With optB86b-vdW on r2SCAN geometries, we obtain for Y migration by the vacancy mechanism in Ti2AlN in P63/mmc (on Al's site, paired with a vacancy of Al) (remark: the same calculation in r2SCAN missed its lab check; an upper bound; diffusion in real samples may be far faster) a Q with thermal equilibrium vacancies (relative to bulk Al) of 3.51 eV.